Calculated properties

Calculations on BaSrPb4O6 (Amm2) (on the lattice of BaSrSn4O6) with TASK yield a directional harmonic mean hole mass ⟨1/m$_{h}$*⟩⁻¹ of 0.669 m_e.
Calculations on Mg2Al (Cmcm) with OFR2 (remark: doubtful) yield a density of electronic states g(E) within roughly 0.2 eV on either side of the Fermi level of 0.460 states/eV per atom.
With r²SCAN+D3(BJ), we obtain for Hf$_{2}$VS$_{2}$Se$_{4}$ (P$\bar{3}$m1) (-1.6% [0001] uniaxial strain) a calculated band gap of 0.00 eV.
With PBEsol, we obtain for Sr$_{2}$CaO$_{2}$I$_{2}$ (C2/m) a static dielectric constant of 9.5.
Calculations on beta-vanadium pentoxide (+1% [010] uniaxial strain) with r²SCAN+D3(BJ) yield a directional harmonic mean hole mass ⟨1/m$_{h}$*⟩⁻¹ of 2.311 m_e, an E$_{strain}$ of 0.810 meV atom⁻¹ and an applied uniaxial stress (σ > 0 for tension) of 2.392 GPa.
Calculations on IrTi$_{4}$Al$_{5}$ (P4/mmm) with vdW-DF3-opt1 yield a density of electronic states g(E) within roughly 0.2 eV on either side of the Fermi level of 0.808 states/eV per atom.
With r²SCAN, we obtain for BaCu$_{2}$InSe$_{3}$S (Cm) (-4.5% [010] uniaxial strain) a density of electronic states g(E) within roughly 0.2 eV on either side of the Fermi level of 0.417 states/eV per atom, an E$_{strain}$ of 10.60 meV atom⁻¹ and an applied uniaxial stress (σ > 0 for tension) of -2.904 GPa.
Calculations on Ba$_{8}$Cu$_{3}$Au$_{3}$Zn$_{2}$ (P1) with r²SCAN+D3(BJ)-ATM yield a V/N of 33.2 Å³/atom.
With GW (G₀W₀@HSE06), we obtain for In$_{2}$Ga$_{3}$AlAs$_{6}$ (C222) (+3% biaxial strain in (001), no Poisson relaxation) a calculated band gap of 0.79 eV.
Calculations on U$_{4}$Te$_{3}$O$_{4}$ (I4/mmm) (+1.5% [001] uniaxial strain) with HSE06 (remark: doubtful) yield a calculated band gap of 0.00 eV.
With PET-OMAD-S (machine-learned potential), we obtain for Ti$_{4}$GeSe$_{10}$ (P$\bar{3}$m1) (remark: doubtful: it includes the strain energy of another functional's geometry) a ΔE$_{f}$ of -0.94 eV per atom.
Calculations on Ir$_{3}$AgCu$_{2}$ (P3m1) with PBEsol yield a ΔE$_{f}$ of 0.17 eV per atom.